DFT results

* Al(dmap)I2 adsorbed on Al-terminated Ni2Al3(10-11), dmap: 1-dimethylamino-2-propoxide: rev-vdW-DF2 (remark: some starts fell apart, so it may be short-lived) d_Al–N of the adsorbed species 2.07 angstrom, longest intra-adsorbate C-N bond length 1.50 angstrom, longest intra-adsorbate Al-I bond length 2.96 angstrom